| Formula | Case | Method | Remark | Net Bader charge on the cluster [e] | Adhesion energy against the free cluster frozen in this shape (positive if bound) [eV] |
|---|---|---|---|---|---|
| adsorbed Ru_2 cluster on the clean (001) surface of C54-type TiSi2 | best structure found, including reacted configurations | r2SCAN+rVV10 | it reacts with the surface, and a lower structure may well be missing; the thin slab distorts; the surface is metastable, as it has a lower form | -2.64 | 14.35 |